Computed values

formula & case & functional & remark & energy of the parent bulk crystal relative to the bulk monoclinic (P21/c) phase [meV per cation] \\
\hline
free-standing (100) slab of polar orthorhombic (Pca21) Hf0.5Zr0.5O2 with 4 cation layers & polar c axis, alternating Hf and Zr planes, relaxed in-plane lattice parameters, as-cut areas used, clean surfaces labeled by the as-cut polarization & LDA on r²SCAN+rVV10 geometries & not checked against measurements & 43.3 \\
t-ZrO2 (001) slab in vacuum (P42/nmc, 6 cation layers) & H2O adsorbed on both surfaces at 1 per 26 Å² each, indexed to lattice parameters 3.6, 3.6 and 5.2 Å & HSE06 on r²SCAN+rVV10 geometries & not checked against measurements & 95.3 \\
a free-standing (100) film of 8 cation layers cut from tetragonal (P42/nmc) HfO2 & indexed on a 3.6 × 3.6 × 5.2 Å cell, with 1 × (O replaced by 2 F) on each face per 37 Å² cell & PBEsol on r²SCAN+rVV10 geometries & not checked against measurements & 134.8 \\